Simulation summary

formula; space group; method; volume [Å³/atom]
ZnGa2SnN4; Pmn21; r2SCAN+rVV10; 12.3
F8OV2; No. 15; r2SCAN+U+rVV10; 11.7
Au3C4Mo2Ti3; No. 194; r2SCAN meta-GGA; 12.6
CdLa2NiO6; No. 14; r2SCAN meta-GGA; 12.7
Cl2Cs2PdRb2Te2; No. 55; rev-vdW-DF2; 34.6
NSnTi2; No. 59; r2SCAN meta-GGA; 15.1
Zr5Sb4; P63/mcm; r2SCAN meta-GGA; 22.2
AgCs3P2Rb2; No. 194; r2SCAN+rVV10; 38.3